## UFeB4 [#55]
r²SCAN results
mean Bader basin volume (U): 16.3 Å³
mean Bader basin volume (Fe): 9.5 Å³
mean Bader basin volume (B): 7.9 Å³

## C16H16Ag2F6N2O6S4 [P-1]
r²SCAN+rVV10 results
mean Bader charge (Ag): 0.59 e
mean Bader charge (C): 0.33 e
mean Bader charge (O): -1.39 e
mean Bader charge (N): -1.29 e
mean Bader charge (H): 0.08 e
mean Bader charge (S): 1.79 e